Calculated properties

hybrid DFT (HSE06) gives a Bi substitutional on Si (Bi_Si) in 3C-SiC (space group F-43m) (defect charge of +1) (remark: from a small supercell, whose images affect the defect strongly) a distance from Bi to C (the 4 nearest C) of 2.13 Å and a stretching force constant between Bi and C (the 4 nearest C) of 13.9 eV/Å².